First-principles data

IGZO [P2/m, No. 10], Zn-Mg pair (Zn_Ga–Mg_Zn), Ga and Zn ordered in rows, charge 0, spin 1/2, about C1 symmetry, nucleus: Zn with 4 O at 1.94 to 1.99 Å, part of the defect, 2.54 Å from the atom with the most spin / DD-PBE0 on HSE06 geometries / quadrupole coupling eQVzz/h of ⁶⁷Zn: 6.02 MHz / net spin on the atom (in its Voronoi cell): 0.007 electrons
wurtzite ZnO [P63mc], N on O's site next to N on O's site, charge -1, spin 1/2, about Cs symmetry, nucleus: Zn with 1 N at 1.93 Å and 3 O at 2.00 to 2.01 Å, 1.93 Å from the atom with the most spin, mean of 2 alike / PBEsol on HSE06 geometries / quadrupole coupling eQVzz/h of ⁶⁷Zn: -19.0 MHz / net spin on the atom (in its Voronoi cell): 0.010 electrons
β-silicon nitride, Zn on the Si site (Zn_Si), charge -1, spin 1/2, about Cs symmetry, nucleus: Zn with 4 N at 1.91 to 1.99 Å, part of the defect, 1.99 Å from the atom with the most spin / DD-PBE0 on HSE06 geometries / quadrupole coupling eQVzz/h of ⁶⁷Zn: 16.1 MHz / net spin on the atom (in its Voronoi cell): 0.008 electrons